Simulation summary

- FrAgF5 (C2/m), +1% biaxial strain in the (010) plane: HISS computed Eg 0.00 eV
- In2AlNP2 (I-4m2): DFT-r2SCAN me* 0.09 mₑ
- C3IN (P21/m): HSE06+BSE lowest direct exciton binding energy 2.127 eV, photon energy of the first optically allowed exciton resonance 3.788 eV
- rock-salt LaP (Fm-3m): DFT-r2SCAN bulk modulus B 76 GPa; vs experiment: bulk modulus = 67 GPa
- ScInSe2 (R3m): DFT-r2SCAN atomic volume 25.6 Å³/atom
- Si2MoWO10 (P-1): DFT-PBEsol (remark: doubtful) hole eff. mass (directional harmonic avg.) 3.273 mₑ
- ordered Al0.8Ga0.2N (Immm): r²SCAN+D4 (remark: without LO-TO splitting) ω_max(Γ) 808 cm-1
- LaTi2PdAu (I4mm): DFT-PBEsol (remark: without LO-TO splitting) ω_max(Γ) 247 cm-1
- CaY2InN (P4/mmm): SevenNet-0 (machine-learned potential) formation energy per atom -0.95 eV/atom
- BaCaBiPO6 (R3): DFT-r2SCAN (remark: doubtful: two programs disagree under PBEsol) me* 0.76 mₑ
- Hf2Si (dihafnium silicide) (I4/mcm), -2% uniaxial strain along [110]: DFT-r2SCAN atomic volume 18.3 Å³/atom
- NaBiTi2O6 (sodium bismuth titanate) (Imm2): DFT-HSE06 (remark: doubtful: this method may have relaxed the cell to another structure than the given one) computed lowest direct band-gap energy E_dir 4.228 eV; vs experiment: Na0.5Bi0.5TiO3 (alloy, R3c): optical gap = 3.03 eV (ceramic, direct-gap Tauc extrapolation, UV-visible Tauc plot)
- TeSeO6 (Pnn2): MACE-MPA-0 (machine-learned potential) isotropic shear modulus μ (Hill approximation) 41.26 GPa, E_VRH 105.7 GPa, highest Gamma-point phonon wavenumber of the calculated cell 655.8 cm-1, enthalpy of mixing ΔH_mix from the Pnna end members TeO3 and SeO3 4.578 meV per atom, ν_VRH 0.281, polycrystalline P-wave velocity 5.197 km/s
- ScY4N5 (I4/m): TASK (remark: doubtful) me* 0.26 mₑ
- LiCuAl2Te4 (I-4): DFT-r2SCAN (remark: without LO-TO splitting) ω_max(Γ) 349 cm-1
- CdGa2O4 (cadmium gallate) (P-42m), +1.2% biaxial strain in the (001) plane: r²SCAN+D4 static dielectric constant κ 7.5
- Cd3MgSeTe3 (Pmm2): DFT-PBEsol computed lowest direct band-gap energy E_dir 0.864 eV
- HfZrTaNb5S12 (P1): DFT-HSE06 formation energy per atom -1.28 eV/atom
- Mg3Pt2Cu (Cmmm): DFT-r2SCAN atomic volume 15.4 Å³/atom
- RbK2NaBr4 (P2/m), +3% biaxial strain in the (001) plane, other dimensions held: DFT-PBEsol (remark: without LO-TO splitting) ω_max(Γ) 134 cm-1
- ordered Sn0.375Si0.125Ge0.5 (Cm), +3% uniaxial strain along [001], other dimensions held: AM05 density of states N(E) averaged over approximately EF ± 0.2 eV 0.111 states/eV per atom
- ordered Cd0.6Hg0.4Te (Imm2): DFT-r2SCAN atomic volume 35.3 Å³/atom
- TaVCu6Zn4 (I4/mmm): DFT-r2SCAN computed Eg 0.00 eV
- Ti4Co2Al3Ga3 (I4/mmm): DFT (LDA) density of states N(E) averaged over approximately EF ± 0.4 eV 0.786 states/eV per atom, degree of spin polarisation around EF -1.17 %, highest spin moment of any atom 0.131 μB